Calculated properties

PBEsol gives β-brass (CuZn) in Pm-3m a density of states within about 0.2 eV of the Fermi level of 0.245 states/eV per atom and a mean Fermi velocity of 13.48 10⁵ m/s. PBEsol gives rhombohedral Bi in R-3m (-1% biaxial strain in the (0001) plane) a density of states within about 0.2 eV of the Fermi level of 0.105 states/eV per atom, an energy relative to the unstrained cell of 1.636 meV/atom and a mean in-plane stress, positive in tension of -0.755 GPa.